First-principles data

At the HSE06 level, gold silver bromide (AuAgBr6) (R-3, rhombohedral) (remark: without LO-TO splitting) shows a highest-frequency Γ mode without LO–TO splitting of 221 cm-1.
At the GGA-PBEsol level, strontium zinc aluminum germanide (SrZn2AlGe) (I4mm, tetragonal) shows an E_f of -0.35 eV atom⁻¹.